First-principles data

Calculations on Y2PTe (R3m) with DFT-PBEsol yield a formation enthalpy of -1.61 eV/atom.

Calculations on orthorhombic Mg₂LaCd₃ (Amm2, No. 38) with DFT-PBEsol yield a formation enthalpy of -0.17 eV/atom.

Calculations on monoclinic AuCu₂NiSn₂ (C2/m, No. 12) with SevenNet-l3i5 (machine-learned potential) yield a formation enthalpy of -0.11 eV/atom.

Calculations on monoclinic PtCu₅ (C2/m, No. 12) with PET-OMAD-S (machine-learned potential) yield a formation enthalpy of -0.07 eV/atom.

With DFT-r2SCAN, we obtain for Pd3PtZnCd (I4/mmm) a formation enthalpy of -0.34 eV/atom.

Calculations on monoclinic Cs₆P₂Se₅S (Cm, No. 8) with WC (remark: doubtful: it includes the strain energy of another functional's geometry) yield a formation enthalpy of -1.04 eV/atom.

With OFR2, we obtain for tetragonal Ca₂Zn₃ (P4/mbm, No. 127) (remark: doubtful: it includes the strain energy of another functional's geometry) a formation enthalpy of -0.17 eV/atom.

With DFT-PBEsol, we obtain for K4Ba4Hg4Bi3Sb (P-43m) a formation enthalpy of -0.64 eV/atom.

With DFT-PBEsol, we obtain for Mn2PtPd (Pmmm) (remark: not the ground state) a formation enthalpy of -0.19 eV/atom.

With SOGGA, we obtain for triclinic Ba₃SrLa₄N₄Se₄ (P1, No. 1) (remark: doubtful: it includes the strain energy of another functional's geometry) a formation enthalpy of -1.55 eV/atom.

With DFT (LDA), we obtain for monoclinic Zr₂Ti₂TeSe₄S₃ (Pm, No. 6) (remark: doubtful: it includes the strain energy of another functional's geometry) a formation enthalpy of -1.36 eV/atom.

With r2SCAN+D3(BJ), we obtain for a nanosheet of trigonal ZrSn₂S₆ (P-31m, No. 162) (1-layer-thick film) a formation enthalpy of -0.88 eV/atom.